First-principles data

FeGeB2O6 in P-1, no. 2
functional: r2SCAN+U
largest spin moment within a sphere: 3.53 μB

Ti2NiO5 in C2/c, no. 15
functional: r2SCAN+U
largest spin moment within a sphere: 1.69 μB
best other order less best altermagnet: -0.8 meV per magnetic atom

ThAg2RbCl8 in P-1, no. 2
functional: r2SCAN+rVV10
largest spin moment within a sphere: 0.13 μB

Tl2Bi2USe6 in C2/m
functional: r2SCAN+rVV10
largest spin moment within a sphere: 2.01 μB

V2HfBa3O9 in C2, no. 5
functional: r2SCAN+U
largest spin moment within a sphere: 0.75 μB

Au2FeSc3 in P4/mmm, no. 123
functional: r²SCAN
largest spin moment within a sphere: 2.39 μB

GaCu2LaSr2O7 in Ima2, no. 46
functional: r²SCAN
largest spin moment within a sphere: 0.51 μB
mean spin splitting in the top 1 eV of filled states: 0.004 eV
mean spin splitting in the bottom 1 eV of empty states: 0.002 eV
best other order less best altermagnet: 0.0 meV per magnetic atom

RhCr2N in R3m, no. 160
functional: r²SCAN
largest spin moment within a sphere: 2.25 μB

K2ReBr2Cl4 in C2/m
functional: r2SCAN+rVV10
largest spin moment within a sphere: 1.82 μB

ZnPd6Ti5 in Immm, no. 71
functional: r²SCAN
largest spin moment within a sphere: 0.80 μB

WMnCa2N4 in Pmn21, no. 31
functional: r²SCAN
largest spin moment within a sphere: 3.77 μB
best other order less best altermagnet: -32 meV per magnetic atom

RuNi2CaO6 in R3, no. 146
functional: r2SCAN+U
largest spin moment within a sphere: 1.60 μB

Ti4FeGe3 in I4/mcm
functional: r²SCAN
largest spin moment within a sphere: 2.78 μB

KMnICl2 in P21/m
functional: r2SCAN+U+rVV10
largest spin moment within a sphere: 4.33 μB

gadolinium oxynitrate (GdO(NO3)) in Aem2, no. 39
functional: r2SCAN+rVV10
largest spin moment within a sphere: 6.84 μB
mean spin splitting in the top 1 eV of filled states: 0.008 eV
mean spin splitting in the bottom 1 eV of empty states: 0.004 eV

RuFeYSi2 in I-4m2, no. 119
functional: r²SCAN
largest spin moment within a sphere: 2.41 μB